Calculated properties

- monoclinic (P21/c) Hf0.25Zr0.75O2 with Ca on 3.12% of the cation sites and compensating vacancies on 1.56% of the O sites, stress-free, one quasi-random Zr24Hf7CaO63 cell: HSE06 (remark: not checked against measurements) calculated electronic band gap (counting any defect levels) 5.28 eV